Task: estimate the r²SCAN result for Na$_{2}$LiS$_{3}$ (Amm2, #38) (biaxially strained by +2% in the (001) plane, cell otherwise fixed).
Answer: average electron effective mass 0.37 m_e